## V–Ba pair (neutral atoms, isolated), energy: CM frame, scattering: classical, potential: repulsive part, state: lowest found
scalar-relativistic r²SCAN results
remark: not checked against measurements
momentum-transfer cross section (at 100 eV): 4.58 Å²
momentum-transfer cross section (at 300 eV): 2.83 Å²
momentum-transfer cross section (at 1000 eV): 1.48 Å²
momentum-transfer cross section (at 3000 eV): 0.774 Å²

## Sc–Pd pair (neutral atoms, isolated), energy: CM frame, scattering: classical, potential: repulsive part, state: lowest found
scalar-relativistic CCSD(T) results
remark: not checked against measurements
momentum-transfer cross section (at 100 eV): 3.82 Å²
momentum-transfer cross section (at 300 eV): 2.42 Å²
momentum-transfer cross section (at 1000 eV): 1.36 Å²
momentum-transfer cross section (at 3000 eV): 0.689 Å²

## Si–Os pair (neutral atoms, isolated), energy: CM frame, scattering: classical, potential: repulsive part, state: lowest found
scalar-relativistic PBE0 results
remark: not checked against measurements
momentum-transfer cross section (at 100 eV): 3.87 Å²
momentum-transfer cross section (at 300 eV): 2.42 Å²
momentum-transfer cross section (at 1000 eV): 1.27 Å²
momentum-transfer cross section (at 3000 eV): 0.649 Å²

## C–Ca pair (neutral atoms, isolated), energy: CM frame, scattering: classical, potential: repulsive part, state: lowest found
scalar-relativistic r²SCAN results
remark: not checked against measurements
momentum-transfer cross section (at 100 eV): 1.96 Å²
momentum-transfer cross section (at 300 eV): 1.11 Å²
momentum-transfer cross section (at 1000 eV): 0.461 Å²
momentum-transfer cross section (at 3000 eV): 0.179 Å²

## Ar–Ti pair (neutral atoms, isolated), energy: CM frame, scattering: classical, potential: repulsive part, state: lowest found
scalar-relativistic CCSD(T) results
remark: not checked against measurements
momentum-transfer cross section (at 100 eV): 3.48 Å²
momentum-transfer cross section (at 300 eV): 1.97 Å²

## Ti–Ru pair (neutral atoms, isolated), energy: CM frame, scattering: classical, potential: repulsive part, state: lowest found
scalar-relativistic PBE0 results
remark: not checked against measurements
momentum-transfer cross section (at 100 eV): 3.54 Å²
momentum-transfer cross section (at 300 eV): 2.33 Å²
momentum-transfer cross section (at 1000 eV): 1.34 Å²
momentum-transfer cross section (at 3000 eV): 0.684 Å²

## C–W pair (neutral atoms, isolated), energy: CM frame, scattering: classical, potential: repulsive part, state: lowest found
scalar-relativistic r²SCAN results
remark: not checked against measurements
momentum-transfer cross section (at 100 eV): 2.57 Å²
momentum-transfer cross section (at 300 eV): 1.57 Å²
momentum-transfer cross section (at 1000 eV): 0.787 Å²
momentum-transfer cross section (at 3000 eV): 0.369 Å²

## an isolated pair of neutral Zr and Mo atoms, lowest electronic state found, classical scattering by the repulsive part of the potential, by centre-of-mass energy
scalar-relativistic LDA results
remark: not checked against measurements
momentum-transfer cross section (at 100 eV): 4.39 Å²
momentum-transfer cross section (at 300 eV): 2.97 Å²
momentum-transfer cross section (at 1000 eV): 1.70 Å²
momentum-transfer cross section (at 3000 eV): 0.888 Å²

## an isolated pair of neutral O atoms, lowest electronic state found, classical scattering by the repulsive part of the potential, by centre-of-mass energy
scalar-relativistic CCSD(T) results
remark: not checked against measurements; less sure, as one determinant describes the pair poorly; the basis may hold a barely bound electron too tightly
momentum-transfer cross section (at 100 eV): 1.22 Å²
momentum-transfer cross section (at 300 eV): 0.696 Å²
momentum-transfer cross section (at 1000 eV): 0.295 Å²
momentum-transfer cross section (at 3000 eV): 0.101 Å²

## P–Sb pair (neutral atoms, isolated), energy: CM frame, scattering: classical, potential: repulsive part, state: lowest found
scalar-relativistic CCSD(T) results
remark: not checked against measurements; less sure, as one determinant describes the pair poorly; the basis may hold a barely bound electron too tightly
momentum-transfer cross section (at 3000 eV): 0.616 Å²

## an isolated pair of neutral B and Tl atoms, lowest electronic state found, classical scattering by the repulsive part of the potential, by centre-of-mass energy
scalar-relativistic r²SCAN results
remark: not checked against measurements
momentum-transfer cross section (at 100 eV): 2.81 Å²
momentum-transfer cross section (at 300 eV): 1.63 Å²
momentum-transfer cross section (at 1000 eV): 0.787 Å²
momentum-transfer cross section (at 3000 eV): 0.354 Å²

## Nb–Au pair (neutral atoms, isolated), energy: CM frame, scattering: classical, potential: repulsive part, state: lowest found
scalar-relativistic LDA results
remark: not checked against measurements
momentum-transfer cross section (at 100 eV): 5.09 Å²
momentum-transfer cross section (at 300 eV): 3.39 Å²
momentum-transfer cross section (at 1000 eV): 2.00 Å²
momentum-transfer cross section (at 3000 eV): 1.12 Å²